DFT results

crystal & space group & case & method & remark & substitutional energy [eV] \\
\hline
cubic TiCo4Cu & F-43m & Zn_Cu center, 1/4 substitution & DFT (r2SCAN) & doubtful: it includes the strain energy of another functional's geometry & -0.40 \\
trigonal Ge6SSeTe4 & P3m1 & P_S center, 1/4 substitution & rVV10 & - & 1.33 \\
tetragonal TiRh4Zn2Al & P4/mmm & Hf_Ti center, 1/4 substitution & r2SCAN+SOC & - & -0.13 \\
trigonal CdHg3Zn4S8 & P3m1 & Ga_Zn center (site 2 of 4), 1/12 substitution & hybrid DFT (HSE06) & doubtful: it includes the strain energy of another functional's geometry & 1.50 \\
tetragonal ZnIr2Te4 & I4_1/amd & In_Zn center, 1/4 substitution & PET-OMat-S+D3(BJ) (machine-learned potential) & - & 0.35 \\
monoclinic CsHf2Br9 & P2/c & Te_Br center (site 2 of 5), 1/36 substitution & hybrid DFT (HSE06) & - & 2.57 \\
hexagonal CrSnO2 & P6_3/mmc & Sb_Sn center, 1/8 substitution & rev-vdW-DF2 & doubtful: it includes the strain energy of another functional's geometry & 0.47 \\
3R-CuAlO2 & - & H_O center, 1/14 substitution & DFT (PBEsol) & - & 5.88 \\